Calculated properties

Mo4N2H (space group P-3m1) was studied in r2SCAN, where its formation energy per atom equals -0.35 eV per atom.
Within r²SCAN+rVV10, rhombohedral Bi2SbTe4 (space group #166) is found to have a formation energy per atom of -0.14 eV per atom.
trigonal Nb2CS2 (space group #156) was studied in HSE06+D3, where its formation energy per atom equals -1.06 eV per atom.
Within r2SCAN, tetragonal Ta2Mo3N2 (space group #139) is found to have a formation energy per atom of -0.72 eV per atom.